crystal & symmetry & case & functional & remark & result \\
\hline
orthorhombic Mo3ReS4Se4 & Imm2 & neutral native Re interstitial, supercell of 24 atoms & LDA & doubtful: the cells may differ in a second way, such as a distortion that only some of them made, so their differences needn't come from the stated change & density of states within about 0.4 eV of the Fermi level 0.203 states/eV per atom \\
hexagonal GeHfPt & P-62m & (10-10) surface, film 11.6 angstroms in thickness & r2SCAN+SOC & - & work function 3.89 eV \\
triclinic AlGaSeTe3Zn & P1 & - & HSE06 & - & electron effective mass 0.40 m_e \\
PbCdSn2Te2Se2 & Pmmm & - & PBEsol & doubtful: the cell and its end members may not have kept one structure & energy of mixing from PbCdSn2Se4 and PbCdSn2Te4 in the Pmmm structure 40.30 meV/atom \\
monoclinic ordered LuTa0.5Nb0.5O4 & C2 & - & HSE06 & - & formation energy -3.35 eV/atom \\
orthorhombic Co2In4Sc5 & Pbam & - & LDA & - & density of states within about 0.4 eV of the Fermi level 0.683 states/eV per atom \\
tetragonal Ag2CuMg & I4/mmm & (100) surface, film 8.0 angstroms in thickness & r2SCAN+D3(BJ) & - & surface energy 1.46 J/m2 \\
alpha-PbO2-type GeO2 & - & Ru substitutional on Ge, 1 out of 8 & r2SCAN+D3(BJ) & - & net spin moment of the cell 2 μB; largest spin moment on one atom 1.237 μB \\
tetragonal Al5Pd2Zr & I4/mmm & - & EAM (force field) & doubtful: it relaxed to a cell whose proportions differ from the given one's by over 8% & volume 16.7 Å³/atom \\
Mo2P & I4/mcm & - & HSE06 & - & density of states within about 0.4 eV of the Fermi level 0.508 states/eV per atom \\
hexagonal BaGa2Pd3 & P6/mmm & - & vdW-DF3-opt2 & - & density of states within about 0.4 eV of the Fermi level 0.342 states/eV per atom \\
monoclinic AsLiO4Rb2 & P21 & Cs substitutional on Rb (7-fold site), 1 out of 8 & HISS & - & theoretical widest gap near the Fermi level 6.583 eV; theoretical gap between filled and empty levels 6.583 eV \\
CuPY & - & thin (11-20)-oriented layer, ca. 8 Å thick, in the ordered crystal's own setting & PBEsol & - & lattice constant a 3.894 Å; lattice constant b 6.743 Å; mean distance to the nearest neighbour 2.444 Å; height between the outermost atoms 5.907 Å \\
rhombohedral C2MgO6Sn & R-3 & neutral Sn monovacancy, supercell of 40 atoms & HSE06 & - & theoretical widest gap near the Fermi level 3.532 eV; theoretical gap between filled and empty levels 3.532 eV \\
rhombohedral BaF6Ni & R-3m & (11-20) surface, film 7.3 angstroms in thickness & r2SCAN+rVV10 & - & ionization potential 9.06 eV \\
orthorhombic Ag3Al4Co4CuNi4 & Immm & - & HSE03 & doubtful: it relaxed to a cell whose proportions differ from the given one's by over 8% & volume 13.2 Å³/atom \\